First-principles data

Within r²SCAN, the TaNiP8 (0001) surface in P-31c (top layer a half layer of Ni, then P) is found to have a work function φ of 4.70 eV. The (10-10) surface of Sc3ZrSn2C2 in P3m1 (ending in Sn (out of ScZrSn) over 2 Sc (out of Sc2Sn) and 2 C) was studied in r²SCAN, where its work function φ equals 3.37 eV.